Computed values

* HfF₄(100) facet, reaction Hf(NH2)* + F* + NH3(g) → Hf(NH2)2* + HF(g) at a top Hf atom (originally bonded to 6 F), surface area of 1.52 nm² per cell: HSE06-D3(BJ)//r2SCAN+rVV10 (remark: not checked against measurements) reaction energy for uptake of the ligand 0.80 eV
* F-terminated m-ZrO₂(1̄11) (18.0 F nm⁻²), reaction Zr* + PEt3(g) → Zr(PEt3)* at a top Zr atom (originally bonded to 6 F; already out on the surface, 6.4 Å from its lattice site), reconstructed surface, 1.33 nm² cell: rev-vdW-DF2//r2SCAN+rVV10 (remark: not checked against measurements; a state may be metastable; the surface has many rebuilt forms, and lower ones may exist; the surface is metastable, as it has a lower form) reaction energy for uptake of the ligand -1.63 eV